First-principles data

[MS0] Hf2InB2(110) surface (Cmmm), 12.1 Å thick: density of states within about 0.2 eV of the Fermi level = 0.366 states/eV per atom
[DFT (r2SCAN)] Hf5GaSb3 (P63/mcm), Al dopant on a Ga site, 1-in-4 replacement: density of states within about 0.4 eV of the Fermi level = 0.382 states/eV per atom
[DD-r2SCANH] rhombohedral potassium niobate (R3m): calculated widest gap near the Fermi level = 4.388 eV, calculated gap between filled and empty levels = 4.388 eV
[AM05] Li5CaZn5Sn (Cm): formation energy = -0.09 eV per atom
[DFT (r2SCAN)] Sn3Se3S, neutral Sn vacancy (next to 1 S and 3 Se) in a sheet, supercell of 28 atoms (remark: doubtful): electron affinity = 4.62 eV
[DFT-PBEsol] Ca2Zn2In (P4/mbm), Al dopant on an In site, 1-in-6 replacement: density of states within about 0.4 eV of the Fermi level = 0.590 states/eV per atom
[PET-MAD-S 1.6+D3(BJ) (machine-learned potential)] KRb3Cl8F4 (I4/mmm): formation energy = -1.61 eV per atom
[DFT (r2SCAN)] Ga2Al2AsSb3 (P3m1), neutral Ga on the Al site (site 2 of 2), supercell of 32 atoms: mean outward shift of the defect site's first shell of neighbours = -0.009 Å, largest shift of a host atom = 0.010 Å